First-principles data

rev-vdW-DF2 run on Al(CH3)2Cl adsorbed on the Al/Rh termination of RhAl(110) finished: shortest bond from adsorbate Al to surface Rh = 2.52 Å, shortest bond from adsorbate Al to surface Al = 2.84 Å, shortest bond from adsorbate C to surface Rh = 2.25 Å, shortest bond from adsorbate Cl to surface Al = 2.50 Å, longest Al-C bond length within the adsorbate = 2.31 Å, Al-Cl bond length within the adsorbate = 2.32 Å